[DD-PBE0 on HSE06 geometries] 2H-AlN, Zr–Zr complex (Zr_Al–Zr_Al), charge -1, spin 1/2, about Cs symmetry, nucleus: Al with 4 N at 1.83 to 1.90 Å, 3.25 Å from the atom with the most spin, mean of 2 alike (remark: the isotropic part lacks core polarization): ²⁷Al isotropic hyperfine coupling constant = 19.3 MHz, ²⁷Al anisotropic hyperfine constant b (A∥ = a + 2b) = 1.17 MHz
[HSE06 hybrid DFT] α-Al2O3, Ca–Hf complex (Ca_Al–Hf_Al), charge +2, spin 1, about C1 symmetry, nucleus: Al with 6 O at 1.79 to 2.16 Å, 5.86 Å from the atom with the most spin (remark: the isotropic part lacks core polarization): ²⁷Al isotropic hyperfine coupling constant = -12.0 MHz, ²⁷Al anisotropic hyperfine constant b (A∥ = a + 2b) = 0.28 MHz